junction between ZnSe and AlGaAs (25% Al) on a (110) Ge substrate by HSE06+SOC (remark: this method failed a lab check: barrier for electrons) → E_c(Al0.25Ga0.75As) - E_c(ZnSe) 0.128 eV
junction between AlGaAs (43.75% Al) and Ge on a (110) Ge substrate by HSE06+SOC (remark: this method failed a lab check: barrier for electrons) → E_c(Ge) - E_c(Al0.4375Ga0.5625As) -0.332 eV